Simulation summary

Ge(100)-(2×1), with one H on each dimer atom, etch step (*Ge)2(*GeH)Ge(OCH3) + H2O(g) → (*Ge)2Ge(OCH3)(OH) + *GeH2 (H2O breaking the Ge-Ge dimer bond), 1.28 nm² cell by rev-vdW-DF2//r2SCAN+rVV10 (remark: r2SCAN+rVV10 missed its lab check on barriers) -> E_a (from the adsorbed state) 1.15 eV, saddle-point energy relative to the separated-reactant asymptote 0.75 eV, E_a (reverse) 0.83 eV
wurtzite beryllium monoxide, substitutional hafnium impurity at the beryllium site (HfBe), in the q = +2 charge state by HSE06 (partly with r2SCAN force constants) + T-matrix (remark: not checked against measurements; the defect's scattering is probably a little low; a charged defect's resonance can depend on the cell's size; rough, as a distortion around the defect is nearly unstable) -> lowest resonant phonon-scattering frequency, sharp or broad, from the scattering phase shifts 2.5 THz
clean Si(100)-p(2×2) (buckled dimers) + 5.1 HCl/nm², recoil ejection of H from the surface, 3.906 eV primary knock-on atom H, 0.81 Å deeper than the outermost atom, 1 H–Si bond to the slab, directed along the normal toward vacuum, 1.18 nm² cell, 0 K, one simulation by r2SCAN molecular dynamics -> highest force resisting the escape of H from the surface 2.94 eV/Å, height gained by the hydrogen atom at the force maximum 0.71 Å, angle between the flight direction and the surface normal as the H comes clear 30 deg, surface-parallel component of the H kinetic energy at escape 0.04 eV, E_kin of the slab at the instant the ejected H clears the surface 0.14 eV, maximum substrate atom displacement at the moment of H escape 1.42 Å
bare TiN(100), surface Ti atom (bonded to 5 N, and to Cl of the adsorbate; 0.1 Å below the adsorbate-free surface's top heavy atom; one of 2 alike) beside intact adsorbed AlMeCl2, coverage 0.86 per nm² by PBEsol ΔSCF on r2SCAN+rVV10 geometries (remark: its lab check passed, but had no case like this; its calibration, in a metal, may not carry over) -> Ti 2p3/2 core-level binding energy (CLBE, Fermi-level reference, aligned to one measured peak) 454.81 eV
low-cristobalite SiO2(101) carrying 4.9 single (Q³) SiOH groups per 100 Å², reaction Zn-O-H* + Sn(NMe2)4 → Zn-O-Sn(NMe2)3* + HNMe2 (next cycle's ligand exchange; following O-H* + ZnMe2 → O-ZnMe* + CH4 and then O-ZnMe* + H2O → O-Zn(OH)* + CH4; the grafted Zn is bonded to one O and one OH of the surface), 1.63 nm² surface cell by transition-state theory on r2SCAN+rVV10 (remark: this method missed its lab check on barriers; the barrier may be largely the molecule's release from another site; the products lie above the transition state) -> common logarithm of the rate coefficient in s⁻¹ for reaction from the adsorbed state at T = 100 °C 8.4, common logarithm of the rate coefficient in s⁻¹ for reaction from the adsorbed state at T = 200 °C 9.2, common logarithm of the rate coefficient in s⁻¹ for reaction from the adsorbed state at T = 300 °C 9.8, common logarithm of the rate coefficient in s⁻¹ for reaction from the adsorbed state at T = 400 °C 10.2
single interstitial Ni atom in a-GeO2, ensemble mean over amorphous models, lowest-energy site in each by r2SCAN+rVV10 on r2SCAN geometries (remark: not checked against measurements; a learned potential made the glass; charge or spin leaves the guest in some cells; inside a band) -> acceptor ionization energy (0/−1) 4.20 eV
chlorine loss from adsorbed Ti(CH3)Cl3 (Ti(CH3)Cl3* → Ti(CH3)Cl2* + Cl*) on the Si-terminated C54-TiSi2(111) slab carrying 3.7 preadsorbed N(CH3)2/nm², 1.36 nm² surface supercell by RPBE//rev-vdW-DF2 (remark: the barrier may be far too high, as the path may not begin at the reactant's lowest pose; the saddle has no imaginary mode on a rigid slab; the surface itself rearranges; the layer rearranges into a higher form than its reference, and a lower one may exist) -> reaction barrier measured from the adsorbed reactant 3.29 eV, E_a,app (from the gas-phase reactant) 3.36 eV
isolated Hf adatom on H-covered Ru(0001) (1 ML H, fcc sites) by rev-vdW-DF2 (remark: the same calculation in r2SCAN+rVV10 missed its lab check on barriers; the adatom is metastable, as it's lower once it enters or rearranges the surface; it may sink or react before it hops) -> hopping barrier along the easiest diffusion direction 0.540 eV
H interstitial in an amorphous Ga-Zn mixed oxide (Ga:Zn = 2:1 by moles of metal), S7 (168-atom structural model) by HSE06 + transition-state theory with r2SCAN prefactors (remark: a learned potential made the glass; the activation energy is too high, to judge by measurements) -> defect diffusivity at 100 °C in charge state +1, as log10(D in cm²/s) -15.6, defect diffusivity at 200 °C in charge state +1, as log10(D in cm²/s) -12.9, defect diffusivity at 300 °C in charge state +1, as log10(D in cm²/s) -11.1, defect diffusivity at 400 °C in charge state +1, as log10(D in cm²/s) -9.8
interfacial Fe in Mo(110)/bcc Ta(110) matched in a coincidence cell, 1 solute per 0.63 nm², 9:8 surface unit cell match, twist angle 19.5°, Ta strain 1.1% and 1.1% by RPBE (remark: the same calculation in r2SCAN missed its lab check; an idealized interface, with no sites tried inside the Ta; an atom of the conductor has entered the other material) -> Rice-Wang change in work of separation per solute atom, solute on the Mo fracture surface (negative if embrittling) -0.14 eV
reaction Rh(MeCp)(chd)(g) + 3 N2H4(g) → Rh(s) + C6H6(g) + 6 HCN(g) + 15/2 H2(g), chd: 1,3-cyclohexadiene by ωB97M-V with measured sublimation enthalpies (remark: this method missed its lab check) -> enthalpy change of the reaction at 298 K 4.38 eV
clean Al(111) surface, band of the antisymmetric N-C stretch of CH3 bonded to N (mixed with the rock of CH3 bonded to N; the higher in wavenumber of 2 such; one mode per cell) at the reacting site after the step SiMe3* → SiMe2* + Me* (earlier: SiMe3(NMe2) dissociates at its bond to NMe2), 1.1 nm² supercell by PBEsol (remark: not checked against measurements; the product may have lower forms) -> IR intensity per cell from the dynamic dipole normal to the surface 0.0 km/mol